First-principles data

crystal & symmetry & case & functional & remark & substitution energy E_sub [eV] \\
\hline
MgLa3Bi5 & P6_3/mcm & germanium at the bismuth position (8-fold site), 1-in-20 replacement & r2SCAN+rVV10 & - & 0.9 \\
TiCoNiCu & Pmmm & gold at the nickel position, 1-in-8 replacement & BEEF-vdW & doubtful: it includes the strain energy of another functional's geometry & 1.0 \\
Mg2Ga2Al3 & C2/m & silicon at the gallium position, 1-in-8 replacement & r2SCAN & - & 0.3 \\
CaSn2Br6 & C2/m & silver at the tin position, 1-in-6 replacement & rVV10 & doubtful & 1.7 \\
Nb4ZnC2P & P-6m2 & Au substituting for Zn, 1 in 4 & HSE06 & - & -0.1 \\
Ti4NiGaN2 & P-6m2 & cadmium at the gallium position, 1-in-4 replacement & r2SCAN & - & 1.4 \\
Ni & - & substitutional niobium dopant, 1-in-27 replacement & r2SCAN+rVV10 & - & -0.4 \\
AgAlTe2 & I-42d & molybdenum at the aluminum position, 1-in-8 replacement & r2SCAN & - & 3.1 \\
A15 Nb3Sn & Pm-3n & V substituting for Sn, 1 in 8 & r2SCAN+SOC & - & 0.6 \\
BiIn3Se6 & P2_1/m & hafnium at the bismuth position, 1-in-4 replacement & MACE-MPA-0+D3(BJ) (machine-learned potential) & - & -2.5 \\
ordered Cs0.5Rb1.5KAs & P3m1 & tin at the arsenic position (next to 1 Cs, 3 K and 7 Rb), 1-in-8 replacement & LDA & doubtful: it includes the strain energy of another functional's geometry & 1.4 \\
rutile GeO2 & - & tellurium at the germanium position, 1-in-8 replacement & r2SCAN+rVV10 & - & 5.0 \\
Ba3MnSb2O9 & P-3m1 & Bi substituting for Sb, 1 in 4 & PBEsol & - & 0.6 \\
Ca2GaAl2 & C2/m & tin at the gallium position, 1-in-6 replacement & PET-MAD-S 1.6 (machine-learned potential) & - & 0.0 \\
ordered Sn0.375Ge0.375Si0.25 & Pm & antimony at the tin position (next to 1 Ge, 1 Si and 2 Sn), 1-in-12 replacement & HSE06 & doubtful: it includes the strain energy of another functional's geometry & 0.2 \\
CuInO3 & R3m & chlorine at the oxygen position (site 3 of 3), 1-in-21 replacement & PBEsol & - & 1.5 \\